Simulation summary

post-reactive complex for Si(OCH3)3(CH2CH2CH3) + Si(O)(OSiH3)3 → Si(OCH3)3(CHCH2CH3) + Si(OH)(OSiH3)3 (gas phase), doublet; second reactant: a molecular model of a non-bridging oxygen, which is an Si-O radical; surface modeled: silica by ωB97X-D3(BJ) → C-H distance (bond that the reaction breaks) 2.97 Å, C-H Mayer bond order (bond that the reaction breaks) 0.00, O-H distance (bond that the reaction forms) 0.98 Å, O-H Mayer bond order (bond that the reaction forms) 0.90
neutral V atom interacting with a neutral Sr atom in vacuum, best candidate found for the electronic ground state by scalar-relativistic r2SCAN → energy of the next electron configuration found above the lowest (0.9 Å apart) 0.96 eV, energy of the next electron configuration found above the lowest (1 Å apart) 0.05 eV, energy of the next electron configuration found above the lowest (1.1 Å apart) 0.50 eV, energy of the next electron configuration found above the lowest (1.2 Å apart) 0.02 eV, energy of the next electron configuration found above the lowest (1.3 Å apart) 0.28 eV, energy of the next electron configuration found above the lowest (1.4 Å apart) 0.43 eV
dissociation of adsorbed CH2CH(O)CHCH into adsorbed CH2CH(O)CHC and H on Ir(111) by harmonic transition-state theory on RPBE//rev-vdW-DF2 → log10 of the forward rate constant in s⁻¹ (200 °C) 12.1, log10 of the forward rate constant in s⁻¹ (300 °C) 12.2, log10 of the forward rate constant in s⁻¹ (400 °C) 12.4, log10 of the backward rate constant in s⁻¹ (300 °C, per site at unit coverages) 8.2
uncovered Al(100) substrate, recoil ejection of Al from the surface, kick 50° from the outward normal at a random open azimuth to the Al atom, which has 8 Al-Al bonds to the surface and is outermost, 1.27 nm² cell at 0 K, one trajectory after a recoil of 7.923 eV by r2SCAN molecular dynamics → greatest force pulling the Al back 1.20 eV/Å, rise of the Al at the greatest force 3.33 Å, angle of its flight from the normal (as the Al comes clear) 69 degrees, kinetic energy of its lateral motion (as the Al comes clear) 3.21 eV, kinetic energy of the slab (as the Al comes clear) 0.22 eV, largest displacement in the slab (as the Al comes clear) 0.37 Å
In-Ga-Zn oxide (amorphous, 3:2:1 metal atomic ratio), In atom (bonded to 5 O at 2.09 to 2.35 Å), quenched sample no. 2, free of defects by r2SCAN with semicore states (remark: such values missed their lab check, which had only other elements; a learned potential made the glass) → quadrupole coupling C_Q of ¹¹⁵In 100 MHz
hexagonal La2O3 (P-3m1, trigonal), O vacancy, 4-coordinate O site, mean O–La bond length 2.39 Å, spin-only moments 0 μB (charge +2) and 1 μB (charge +1), charge +1 in a higher-lying local minimum by HISS (remark: this method missed its lab check) → transition level above valence band (+2/+1) 4.31 eV, transition level below conduction band (+2/+1) 1.58 eV
interstitial Ru atom in a-SiC:H with 42% H, q = -1, EF = Eg/2 above the VBM, average of the lowest-energy sites of all cells by r²SCAN (remark: not checked against measurements; the glass is a bond-switching model) → solution energy (against bulk Ru) 1.63 eV, solution energy (against a free Ru atom) -4.64 eV
aqueous cleavage of the Si-O bond of Si(CH2Cl)(OH)2-OSiH3 (a cluster model of a low-k film or a silane's monolayer) by F⁻, with 3 extra explicit water molecules and 1 M etchant, via an associative route by ωB97M-V/C-PCM//B3LYP-D4 (remark: this method missed its lab check) → Gibbs energy of the reactant complex relative to the separated reactants (25 °C) 6.8 kJ/mol, Gibbs energy of the first transition state relative to the separated reactants (Si-F forms, 25 °C) 36.5 kJ/mol, Gibbs energy of the intermediate relative to the separated reactants (adduct, 25 °C) 23.0 kJ/mol, Gibbs energy of the second transition state relative to the separated reactants (Si-O breaks, 25 °C) 56.0 kJ/mol, Gibbs energy of the product complex relative to the separated reactants (25 °C) 27.4 kJ/mol